amorphous InGaZnO4 of low density (5.24 g/cm³), O atom (bonded to 2 Ga and 1 Zn at 1.84 to 2.04 Å), defect-free, quenched sample 4 by HSE06 on r2SCAN geometries (remark: such values missed their lab check; a learned potential made the glass) → nuclear quadrupole coupling constant C_Q of ¹⁷O 6.29 MHz